Relaxed structures from a DFT study of the reaction Ga(CH3)2* → GaCH3* + CH3* (decomposition of an adsorbed fragment; the group's CH3 moves to a surface In atom that is bonded to its site, and its Ga atom bonds to a surface P atom that is two bonds from its site) at two bonded surface atoms (In-CH3 and P-Ga(CH3)2) on otherwise clean InP(110)

They can include metastable forms and reference structures, such as a clean host or a free molecule. Learned potentials proposed many of the starting structures, and made any amorphous part.

A slab (C3GaH21In30P30), relaxed in r2SCAN+rVV10 with the first 24 atoms held:
85
Lattice="12.4857 0 0 0 11.7716 0 0 0 27.5" pbc="T T F"
H 0 1.01 6
H 4.162 1.01 6
H 8.324 1.01 6
H 0 6.896 6
H 4.162 6.896 6
H 8.324 6.896 6
H 2.081 3.589 6.261
H 6.243 3.589 6.261
H 10.405 3.589 6.261
H 2.081 9.475 6.261
H 6.243 9.475 6.261
H 10.405 9.475 6.261
In 0 0 7.429
In 4.162 0 7.429
In 8.324 0 7.429
P 2.081 4.414 7.429
P 6.243 4.414 7.429
P 10.405 4.414 7.429
In 0 5.886 7.429
In 4.162 5.886 7.429
In 8.324 5.886 7.429
P 2.081 10.3 7.429
P 6.243 10.3 7.429
P 10.405 10.3 7.429
P 4.171 1.388 9.536
P 8.315 1.392 9.535
P 12.48 1.385 9.54
In 2.083 2.849 9.46
In 6.243 2.87 9.467
In 10.397 2.866 9.486
P 4.174 7.261 9.549
P 12.481 7.304 9.502
In 2.106 8.741 9.467
In 6.254 8.748 9.487
In 10.373 8.749 9.473
P 8.32 7.25 9.558
P 2.076 4.324 11.547
In 12.474 5.795 11.515
P 6.251 4.324 11.556
P 10.394 4.321 11.599
In 4.171 5.791 11.627
P 2.116 10.195 11.567
P 6.251 10.152 11.633
P 10.37 10.204 11.575
In 0.003 11.623 11.559
In 4.197 11.669 11.584
In 8.298 11.689 11.592
In 8.316 5.833 11.685
P 12.456 7.467 13.469
In 2.088 2.829 13.616
P 0.005 1.344 13.651
P 4.186 1.394 13.68
P 8.307 1.419 13.691
In 6.237 2.938 13.69
In 10.419 2.85 13.706
In 10.232 8.742 13.697
In 2.177 8.751 13.7
P 4.159 7.171 13.751
In 6.281 8.636 13.764
P 8.316 7.103 13.867
In 12.46 5.647 15.086
In 4.171 11.236 15.3
In 12.476 11.18 15.274
In 8.306 11.258 15.308
P 1.957 4.249 15.762
P 6.323 4.391 15.755
P 10.675 4.119 15.946
In 4.192 5.785 15.936
P 2.09 9.994 15.943
P 10.377 10.001 15.947
P 6.242 10.006 15.966
In 8.392 6.153 16.527
Ga 0.129 2.973 16.588
H 5.223 2.565 17.042
H 6.993 2.44 17.093
C 6.151 3.135 17.125
H 1.212 0.9 17.673
H 11.917 0.826 17.839
C 0.305 1.481 17.845
C 3.892 6.904 17.765
H 2.88 7.306 17.787
H 4.605 7.728 17.799
H 6.165 3.64 18.092
H 4.048 6.249 18.623
H 0.376 1.923 18.844

A slab (C3GaH21In30P30), relaxed in r2SCAN+rVV10 with the first 24 atoms held:
85
Lattice="12.4857 0 0 0 11.7716 0 0 0 27.5" pbc="T T F"
H 0 1.01 6
H 4.162 1.01 6
H 8.324 1.01 6
H 0 6.896 6
H 4.162 6.896 6
H 8.324 6.896 6
H 2.081 3.589 6.261
H 6.243 3.589 6.261
H 10.405 3.589 6.261
H 2.081 9.475 6.261
H 6.243 9.475 6.261
H 10.405 9.475 6.261
In 0 0 7.429
In 4.162 0 7.429
In 8.324 0 7.429
P 2.081 4.414 7.429
P 6.243 4.414 7.429
P 10.405 4.414 7.429
In 0 5.886 7.429
In 4.162 5.886 7.429
In 8.324 5.886 7.429
P 2.081 10.3 7.429
P 6.243 10.3 7.429
P 10.405 10.3 7.429
P -0.001 1.379 9.545
P 4.179 1.393 9.531
P 8.311 1.387 9.534
In 10.4 2.849 9.455
In 2.085 2.851 9.465
In 6.245 2.877 9.48
P 0.003 7.286 9.519
P 8.314 7.273 9.547
In 2.097 8.741 9.47
In 10.398 8.743 9.471
In 6.232 8.756 9.491
P 4.168 7.258 9.557
P 2.083 4.327 11.548
P 10.41 4.34 11.523
P 6.243 4.308 11.599
In 0.012 5.805 11.575
In 4.172 5.798 11.647
In 8.312 5.794 11.61
P 2.125 10.205 11.569
P 10.361 10.196 11.576
In 12.484 11.618 11.568
In 4.192 11.69 11.586
In 8.291 11.684 11.59
P 6.241 10.145 11.651
P 0.031 7.416 13.517
In 10.444 2.864 13.592
P 0.004 1.353 13.66
P 4.13 1.434 13.663
P 8.319 1.441 13.66
In 2.034 2.91 13.662
In 2.174 8.765 13.705
In 10.378 8.754 13.715
In 6.206 2.907 13.758
P 4.141 7.13 13.805
P 8.343 7.175 13.774
In 6.208 8.643 13.801
In 0.003 11.197 15.302
In 4.177 11.297 15.298
In 8.318 11.288 15.278
In 8.241 5.265 15.48
P 10.659 4.372 15.665
In 0.061 6.179 15.676
P 1.845 4.284 15.789
P 2.115 10.032 15.95
P 10.375 10.022 15.949
In 4.242 5.688 16
P 6.249 10.05 15.958
P 6.19 4.006 16.062
Ga 12.473 3.107 16.575
H 11.437 1.007 17.623
C 12.406 7.139 17.616
H 0.528 8.043 17.637
H 2.898 7.347 17.695
H 0.738 0.978 17.802
C 12.329 1.605 17.818
C 3.892 6.906 17.755
H 11.366 7.402 17.809
H 4.636 7.703 17.791
H 0.274 6.448 18.382
H 3.969 6.284 18.646
H 12.233 2.021 18.825

A slab (C3GaH21In30P30), relaxed in r2SCAN+rVV10 with the first 24 atoms held:
85
Lattice="12.4857 0 0 0 11.7716 0 0 0 27.5" pbc="T T F"
H 0 1.01 6
H 4.162 1.01 6
H 8.324 1.01 6
H 0 6.896 6
H 4.162 6.896 6
H 8.324 6.896 6
H 2.081 3.589 6.261
H 6.243 3.589 6.261
H 10.405 3.589 6.261
H 2.081 9.475 6.261
H 6.243 9.475 6.261
H 10.405 9.475 6.261
In 0 0 7.429
In 4.162 0 7.429
In 8.324 0 7.429
P 2.081 4.414 7.429
P 6.243 4.414 7.429
P 10.405 4.414 7.429
In 0 5.886 7.429
In 4.162 5.886 7.429
In 8.324 5.886 7.429
P 2.081 10.3 7.429
P 6.243 10.3 7.429
P 10.405 10.3 7.429
P 0 1.377 9.544
P 4.178 1.393 9.53
P 8.311 1.387 9.534
In 10.401 2.847 9.454
In 2.085 2.852 9.465
In 6.245 2.877 9.479
P 0.002 7.286 9.518
P 8.314 7.274 9.546
In 2.096 8.741 9.468
In 10.397 8.742 9.47
In 6.233 8.757 9.491
P 4.168 7.259 9.556
P 2.082 4.329 11.544
P 10.408 4.34 11.521
P 6.241 4.309 11.596
In 0.009 5.805 11.574
In 4.171 5.801 11.646
In 8.31 5.795 11.609
P 2.125 10.206 11.565
P 10.362 10.192 11.576
In 12.484 11.618 11.568
In 4.193 11.689 11.584
In 8.294 11.682 11.59
P 6.242 10.144 11.651
P 0.032 7.417 13.517
In 10.447 2.87 13.593
P 0.003 1.355 13.657
P 4.132 1.432 13.659
P 8.322 1.443 13.657
In 2.037 2.908 13.655
In 2.174 8.767 13.699
In 10.377 8.752 13.717
In 6.208 2.906 13.752
P 4.138 7.127 13.807
P 8.34 7.175 13.775
In 6.204 8.642 13.802
In 12.479 11.204 15.301
In 4.172 11.299 15.298
In 8.308 11.292 15.275
In 8.239 5.265 15.481
P 10.665 4.385 15.665
In 0.083 6.185 15.679
P 1.854 4.278 15.786
P 2.107 10.038 15.942
P 10.367 10.028 15.946
In 4.244 5.676 16
P 6.242 10.049 15.959
P 6.192 3.995 16.057
Ga 12.471 3.108 16.567
H 3.385 7.794 17.495
H 11.435 1.013 17.635
C 0.013 7.137 17.625
H 11.61 7.764 17.695
H 0.74 0.97 17.775
C 12.337 1.603 17.809
C 3.95 6.901 17.762
H 0.901 7.752 17.764
H 4.924 7.194 18.155
H 12.465 6.365 18.395
H 3.406 6.329 18.513
H 12.269 2.024 18.816
